Simulation summary

Compound; Method; Remark; Reaction energy (each species adsorbed separately) [eV]
reaction cyclo[CCHCCHCH]* → CHCCHCHC* on N-terminated ε-TaN(10-11); r²SCAN+rVV10//rev-vdW-DF2; not checked against measurements; -0.28
cleavage of fluorine from surface-bound SiFI2, with SiI2 and F both staying adsorbed, on tetragonal WSi2(112) terminated by silicon; rev-vdW-DF2; "not checked against measurements; the surface itself rearranges; a pose with a barely broken bond is lower"; -0.33
reaction ScCp2Cl* + Al* → ScCp2* + AlCl* on Al/Sc-terminated Al3Sc(111); RPBE//rev-vdW-DF2; this method puts whole depositions too far uphill; 0.21
the reaction Mo(C6H6)* → Mo(cyclo[CCHCHCHCHCH])* + H* on Mo(111); rev-vdW-DF2; this method puts whole depositions too far uphill; -0.16